Calculated properties

Within r2SCAN with HSE06 band edges, the H interstitial in olivine magnesium orthogermanate (under the most favorable growth conditions for the defect) is found to have a defect formation energy at mid-gap of 0.74 eV.